First-principles data

WTiMo2Te8 in Pmm2, no. 25 was studied in r2SCAN-L, where its density of states within about 0.4 eV of the Fermi energy equals 0.475 states/eV per atom.